Calculations on the gas-phase dissociation Cr(CO)5(NCMe)⁻ (in loosely held pieces) → Cr(CO)4(NCMe)⁻ (rearranged) + CO (NCMe: acetonitrile) with ωB97M-V//ωB97X-D3(BJ) (remark: not checked against measurements; the double hybrid and the other functionals disagree; the ion may have a lower form) yield a dissociation energy at 0 K of 1.38 eV.

With ωB97M-V//ωB97X-D3(BJ), we obtain for the gas-phase dissociation RuH(iPr-amd)(CO)2⁻ → Ru(iPr-amd)(CO)2⁻ + H (iPr-amd: N,N'-diisopropylacetamidinato) (remark: not checked against measurements) a dissociation energy at 0 K of 1.99 eV.

Calculations on the gas-phase dissociation La(NH2)(NEtMe)2⁻ → La(NH2)(NEtMe) + NEtMe⁻ with ωB97M-V//ωB97X-D3(BJ) (remark: not checked against measurements) yield a dissociation energy at 0 K of 3.15 eV.

With ωB97M-V//ωB97X-D3(BJ), we obtain for the gas-phase dissociation ScCl2(NEt2)⁻ → ScCl2⁻ + NEt2 (remark: not checked against measurements; unsure, as CCSD(T) disagrees) a dissociation energy at 0 K of 3.36 eV.